According to MS-B86bl, Sr3LaSe4 (space group Cmmm) (remark: doubtful: it includes the strain energy of another functional's geometry) has a formation energy from the elements of -2.03 eV/atom.
At the rev-vdW-DF2 level, trigonal ordered WVS2.5Te1.5 (space group P3m1, no. 156) shows a formation energy from the elements of -0.66 eV/atom.
At the PET-OMAD-S (machine-learned potential) level, rhombohedral ordered In0.5Ga0.5Sb0.75As0.25 (space group R3m, no. 160) shows a C44 of 20.05 GPa, a Poisson's ratio (Hill) of 0.288, a theoretical Vickers hardness (H_v, empirical model) of 3.375 GPa, a longitudinal wave velocity of the polycrystalline aggregate of 3.667 km/s, a polycrystalline shear wave velocity of 2.001 km/s and a Debye temperature from elastic constants of 213.6 K.
According to DFT (r2SCAN), orthorhombic Nb3Ir2PdZnIn2 (space group Amm2, no. 38) has an atomic volume of 16.7 A^3/atom.
According to DFT (r2SCAN), MgZn7Te8 (space group I-42m) has an atomic volume of 29.2 A^3/atom.
According to PET-OMat-S (machine-learned potential), rhombohedral In3Ga4PAs6 (space group R3m, no. 160) has a formation energy from the elements of -0.26 eV/atom.
At the EAM (force field) level, monoclinic Co5Ni2 (space group C2/m, no. 12) (remark: without LO-TO splitting) shows a highest Γ-point phonon frequency of 296 cm^-1.
At the DFT (r2SCAN) level, monoclinic Ga2SbB2As5 (space group Cm, no. 8) (lattice parameters set to Ga2AlB2As5 values) shows a mean nearest-neighbour distance of 2.223 Å and an average of the 4 shortest interatomic distances from the Sb site of 2.716 Å.
According to MS-PBEl, TiVN2 (space group R-3m) has a near-Fermi-level density of states (DOS, window half-width ≈ 0.2 eV) of 0.517 states/eV per atom and a mean Fermi speed of 4.823 10⁵ m/s.
According to DFT (PBEsol), orthorhombic BaPdRhGe2 (space group F222, no. 22) (under 1.5 GPa) has a near-Fermi-level density of states (DOS, window half-width ≈ 0.4 eV) of 0.605 states/eV per atom.
At the DFT (PBEsol) level, tetragonal FeP (iron monophosphide) (space group I4/mmm, no. 139) shows a magnetic moment of 0.00 Bohr magnetons per atom.
At the DFT-LDA level, monoclinic Sr2Ge3Se8 (space group C2/m, no. 12) (under 4 GPa) shows an atomic volume of 24.0 A^3/atom.
According to DFT-LDA, cubic MnPt2Sb (space group Fm-3m, no. 225) has a magnetic moment of 1.02 Bohr magnetons per atom.
According to MS1, SrRh4P3 (space group P4/mmm) (+1.2% shear strain between [110] and [001]) has a theoretical band-gap energy of 0.00 eV.
At the DFT (PBEsol) level, tetragonal ordered Hf0.75Zr0.25O2 (space group P-4m2, no. 115) (-3% biaxial strain parallel to (001)) shows an electron effective mass m* of 0.99 m_e.
At the DFT (PBEsol) level, tetragonal LiIn3P2Te2 (space group P-4m2, no. 115) shows an electron effective mass m* of 0.09 m_e.